CH₃ on the Si-terminated RhSi(011) surface (MnP type, axes b < a < c) with a precoverage of 12.6 Si per nm², periodic surface cell of 1.58 square nanometres | rev-vdW-DF2 (remark: the search may have missed a lower arrangement of the layer) | shortest bond from adsorbate C to surface Si: 1.89 Å | C-H bond length within the adsorbate: 1.10 Å
adsorbed CH₃CHCH₂ on the Si-terminated (111) surface of CoSi₂ at a preadsorbed Si coverage of 16.1 atoms nm⁻², periodic surface cell of 1.12 square nanometres | rev-vdW-DF2 | shortest bond from adsorbate C to surface Si: 1.95 Å | C-H bond length within the adsorbate: 1.10 Å | longest C-C bond length within the adsorbate: 1.56 Å